Simulation summary

With DFT-PBEsol, we obtain for Ra<sub>2</sub>Bi<sub>3</sub>SbO<sub>12</sub> (space group C2, no. 5) (remark: doubtful: the cell isn't fully relaxed) a formation energy from the elements of -1.57 eV per atom.

With SG4, we obtain for the point defect Ga<sub>Ge</sub> in TaW<sub>4</sub>Ge<sub>2</sub>Si<sub>8</sub> (space group I4/mmm, no. 139) (12.5% Ga doping) an electronic density of states near the Fermi level (within about 0.4 eV) of 0.188 states/eV per atom.

With PET-OMat-S (machine-learned potential), we obtain for MnFeCo<sub>2</sub>Ni<sub>6</sub> (space group P2<sub>1</sub>/m, no. 11) a polycrystalline shear wave velocity of 3.129 km s⁻¹ and a Debye temperature (elastic) of 465.9 K.

With DFT-PBEsol, we obtain for Ag8Ga2Sb (space group C2/m) a calculated density of 9.864 g/cm^3, a mean distance to the closest neighbouring atom of 2.797 angstrom, a unit-cell edge length a of 14.71 angstrom, a b lattice parameter of 4.086 angstrom, a lattice parameter c of 6.570 angstrom and a β angle of the conventional unit cell of 106.5 deg.